PET-OMat-S (machine-learned potential) predicts that Zn substituting for Ni in MoNiCu2 (P4mm) (1 in 8) has a substitutional energy of 0.08 eV.
rev-vdW-DF2 predicts that a P atom occupying a Te lattice site (site 1 of 4) in tin telluride (Sn<sub>5</sub>Te<sub>7</sub>) (P-3m1, No. 164) (1/21 substitution) (remark: doubtful: it includes the strain energy of another functional's geometry) has a substitutional energy of 0.86 eV.
DFT (PBEsol) gives a Ca atom occupying a Sr lattice site (3-fold site) in Sr<sub>2</sub>ZnAsBi (P-1, No. 2) (1/12 substitution) a substitutional energy of 0.15 eV.
HSE06+D3(BJ) predicts that a Mo atom occupying a Ta lattice site in hafnium tantalum selenide (HfTaSe) (P4/nmm, No. 129) (1/8 substitution) has a substitutional energy of 0.05 eV.
hybrid DFT (HSE06) predicts that an In atom occupying a Sn lattice site (site 2 of 4) in tin germanide (SnGe<sub>2</sub>) (Pmm2, No. 25) (1/8 substitution) (remark: doubtful: it includes the strain energy of another functional's geometry) has a substitutional energy of 0.16 eV.
BEEF-vdW gives an Au atom occupying a Co lattice site (12-fold site) in Ti<sub>4</sub>Co<sub>7</sub>Ge<sub>3</sub>Si<sub>3</sub> (R3m, No. 160) (1/14 substitution) (remark: doubtful: it includes the strain energy of another functional's geometry) a substitutional energy of 1.90 eV.
MACE-MPA-0 (machine-learned potential) predicts that a N atom occupying an O lattice site (1-fold site) in Sn<sub>3</sub>PO<sub>4</sub>F<sub>3</sub> (P1, No. 1) (1/12 substitution) has a substitutional energy of 4.07 eV.
hybrid DFT (HSE06) gives an Al atom occupying a Ga lattice site (site 1 of 3) in Sr-Pd-Au-Ga compound Sr<sub>2</sub>Pd<sub>3</sub>AuGa<sub>4</sub> (P-4m2, No. 115) (1/16 substitution) (remark: doubtful: it includes the strain energy of another functional's geometry) a substitutional energy of -0.07 eV.